First-principles data

[r2SCAN] O vacancy near the interface of Hf0.5Zr0.5O2/SiO2 on the Si(001) substrate, 0.4 Å into the amorphous SiO2 from interface 3, the second interface of SiO2 with Hf0.5Zr0.5O2, at a site bonded to 1 Hf + 1 Si + 1 Zr (remark: one site in one model; not converged with the cell's size; the same calculation in HSE06 missed its lab check): spacing of the (q/q−1) and (q+1/q) charge transition levels, U_eff = ε(q/q−1) − ε(q+1/q), at q = +1 = -1.91 eV
[r2SCAN] a-In-Ga-O (In:Ga = 2:1) containing an O_i defect, site forming a peroxide in charge state 0, one O bonded to Ga (1.98 Å) and In (2.26 Å), the other to two In (2.22 and 2.24 Å) (remark: a learned potential made the glass; not checked against measurements, and a related check on crystals missed; a single hole may be bound too weakly; one site in one model): U_eff = -0.56 eV
[TASK] near-interface oxygen vacancy in a-Al2O3/a-InGa3Zn2O8, 3-coordinated site (all Al) in amorphous Al2O3, 0.7 Å away from interface 1 (remark: one site in one model; a lower structure may be missing; the same calculation in HSE06 missed its lab check): spacing of the (q/q−1) and (q+1/q) charge transition levels, U_eff = ε(q/q−1) − ε(q+1/q), at q = +1 = -0.98 eV
[HISS] near-interface oxygen vacancy in a-Al2O3/a-In3GaZn2O8, a-In3GaZn2O8 side, 0.1 Å from interface 1, local coordination 1 Al + 1 Ga + 1 In (remark: one site in one model; a lower structure may be missing; the same calculation in HSE06 missed its lab check): spacing of the (q/q−1) and (q+1/q) charge transition levels, U_eff = ε(q/q−1) − ε(q+1/q), at q = +1 = -1.48 eV
[DD-PBE0] a-In-Ga-O (In:Ga = 1:2) containing an O_i defect, O_a–O_b peroxo species when q = 0, r(O_a–Ga) = 1.97, 1.99 Å, r(O_b–Ga) = 2.13 Å, r(O_b–In) = 2.23 Å (remark: a learned potential made the glass; not checked against measurements, and a related check on crystals missed; a single hole may be bound too weakly; one site in one model): U_eff = -1.07 eV
[HISS] O at an interstitial site in amorphous In-Ga-Zn oxide (In:Ga:Zn = 10:1:1 at. ratio), where, in charge state 0, a peroxide bond joins an O lying 2.29 and 2.37 Å from two In atoms to an O lying 2.07 Å from Zn and 2.18 and 2.30 Å from two In atoms (remark: a learned potential made the glass; not checked against measurements, and a related check on crystals missed; a single hole may be bound too weakly; one site in one model): U_eff = 0.17 eV
[HSE06+D3(BJ)] V_O near the interface of amorphous HfO2 deposited on monolayer WS2, 3-coordinated site (all Hf) in amorphous HfO2, 3.2 Å away from interface 1 (remark: one site in one model; a lower structure may be missing; this method missed its lab check): spacing of the (q/q−1) and (q+1/q) charge transition levels, U_eff = ε(q/q−1) − ε(q+1/q), at q = +1 = 0.96 eV
[HISS] H interstitial near the amorphous HfO2/amorphous In3GaZn2O8 interface, host a-HfO2, depth from interface 1: 0.6 Å, bonded neighbors: 1 O at q = +1, 2 Hf and 1 Zn at q = -1 (remark: one site in one model; the same calculation in HSE06 missed its lab check): spacing of the (q/q−1) and (q+1/q) charge transition levels, U_eff = ε(q/q−1) − ε(q+1/q), at q = 0 = -3.58 eV
[r2SCAN] N on O's site in amorphous Ga-Zn oxide (Ga:Zn = 1:1), at an O site originally bonded to Ga at 1.89 Å, Zn at 1.94 Å, Zn at 1.97 Å, Zn at 2.05 Å (remark: a learned potential made the glass; not checked against measurements, and a related check on crystals missed; a single hole may be bound too weakly; one site in one model): U_eff = 0.23 eV
[DD-PBE0] interstitial O2 molecule in amorphous In-Ga-Zn oxide (In:Ga:Zn = 3:2:1), next to a void, where at charge 0 it settles as molecular O2 in the triplet state, one O lacking metal bonds and the other forming a 2.58 Å bond to In (remark: a learned potential made the glass; not checked against measurements, and a related check on crystals missed; one site in one model): U_eff = 0.35 eV
[HSE06] nitrogen vacancy near the Al2O3/GaN(0001) interface, 4.1-Å depth in GaN relative to interface 1, (0001) (Ga-polar) GaN face adjoining Al2O3, bonded to 4 Ga atoms (remark: one site in one model; this method missed its lab check): spacing of the (q/q−1) and (q+1/q) charge transition levels, U_eff = ε(q/q−1) − ε(q+1/q), at q = +2 = -0.08 eV, spacing of the (q/q−1) and (q+1/q) charge transition levels, U_eff = ε(q/q−1) − ε(q+1/q), at q = +1 = 2.51 eV, spacing of the (q/q−1) and (q+1/q) charge transition levels, U_eff = ε(q/q−1) − ε(q+1/q), at q = 0 = 0.07 eV
[HISS] O at an interstitial site in amorphous In-Ga-Zn oxide (In:Ga:Zn = 1:2:1 at. ratio), at a site where it rests at charge 0 as a peroxide ion, with O bonded to Ga at 1.91 Å, Zn at 1.94 Å, and O bonded to Ga at 1.87 Å (remark: a learned potential made the glass; not checked against measurements, and a related check on crystals missed; a single hole may be bound too weakly; one site in one model): U_eff = -0.59 eV
[DD-PBE0] interstitial O2 in a-Ga2O3, mean over sites beside voids (remark: a learned potential made the glass; not checked against measurements, and a related check on crystals missed): U_eff = -0.26 eV
[r2SCAN] N on O's site in amorphous InGaZnO4 (cooled at 3 K/ps), at an O site originally bonded to Zn at 1.98 Å, In at 2.15 Å, In at 2.17 Å, In at 2.19 Å (remark: a learned potential made the glass; not checked against measurements, and a related check on crystals missed; a single hole may be bound too weakly; one site in one model): U_eff = 0.23 eV
[HSE06] nitrogen incorporated in place of oxygen in an amorphous In-Zn-O network (In-to-Zn ratio of 1 to 5), at the oxygen site bound to zinc at 2.00 and 2.11 Å and to indium at 2.15 and 2.21 Å prior to defect formation (remark: a learned potential made the glass; not checked against measurements, and a related check on crystals missed; a single hole may be bound too weakly; one site in one model): U_eff = -0.24 eV
[DD-PBE0] N on O's site in amorphous In-Ga oxide (In:Ga = 1:5), at an O site originally bonded to Ga at 1.80 Å, Ga at 1.85 Å, Ga at 1.95 Å (remark: a learned potential made the glass; not checked against measurements, and a related check on crystals missed; a single hole may be bound too weakly; one site in one model): U_eff = 1.20 eV